amorphous ternary oxide containing indium and zinc in a mole ratio of 1 to 5, O atom (bonded to 2 In and 2 Zn; 2.79 Å from the defect) at an O vacancy holding two H (charge +2; as one H on metal and a hydroxyl; the missing O was bonded to 2 In and 2 Zn; nearest metals Zn at 1.8 Å, In at 2.4 Å, In at 2.4 Å, Zn at 2.8 Å and Zn at 3.6 Å) by r²SCAN (remark: such values missed their lab check; a learned potential made the glass) → ¹⁷O quadrupole coupling constant (C_Q) -3.28 MHz, electric field gradient asymmetry parameter 0.24
amorphous In-Ga-Zn oxide (In:Ga:Zn = 2:3:1), O atom (bonded to 2 In and 1 Ga at 1.81 to 2.18 Å), defect-free, quenched sample 4 by HSE06 on r2SCAN geometries (remark: such values missed their lab check; a learned potential made the glass) → ¹⁷O quadrupole coupling constant (C_Q) 5.37 MHz
amorphous ternary oxide containing gallium and zinc in a mole ratio of 5 to 1, O atom (bonded to 3 Ga at 1.81 to 1.93 Å), defect-free, melt-quenched sample 5 by r²SCAN (remark: such values missed their lab check; a learned potential made the glass) → ¹⁷O quadrupole coupling constant (C_Q) 5.54 MHz, electric field gradient asymmetry parameter 0.61
amorphous Ga-Zn oxide (Ga:Zn = 2:1), O atom (bonded to 2 Ga and 1 Zn; 3.51 Å from the defect) at an O vacancy (charge 0; the missing O was bonded to 3 Ga; nearest metals Ga at 1.6 Å, Ga at 1.7 Å, Zn at 3.4 Å, Zn at 3.4 Å and Ga at 3.5 Å) by HSE06 on r2SCAN geometries (remark: such values missed their lab check; a learned potential made the glass; includes a lasting rearrangement of the glass) → ¹⁷O quadrupole coupling constant (C_Q) 5.86 MHz